DFT results

Calculations on YSc3Mg4 [P4/mmm] with r2SCAN meta-GGA yield a NN Sc–Mg separation of 3.12 angstrom and a NN Y–Mg separation of 3.21 angstrom.

With r2SCAN+rVV10, we obtain for PtAsSe4 [C2/m] (remark: metallic, and in good metals electrons carry most of the heat) a Pugh ratio (K/G) of 1.73, a P-wave velocity VP of 2.89 km s⁻¹, a sound velocity vT (shear mode) of 1.65 km s⁻¹, an average sound velocity of 1.84 km s⁻¹, a Debye temperature of 194 K and a minimum lattice thermal conductivity κ_min of 0.44 W m-1 K-1.

With r2SCAN+U, we obtain for NiCoF4 [Cmmm] a calculated hydrostatic deformation potential of the lowest direct gap (dE/d ln V) of 0.82 eV, a d(log moment)/d(log volume) of 0.06 and a K of 119 GPa.

With r2SCAN meta-GGA, we obtain for Ir3Cu2 [R-3m] a n(Ir 5d) per atom summed over filled states of 7.9, an EF-referenced center of mass of the occupied Ir 5d partial DOS of -3.64 eV, a n(Cu 3d) per atom summed over filled states of 9.7 and an EF-referenced center of mass of the occupied Cu 3d partial DOS of -2.88 eV.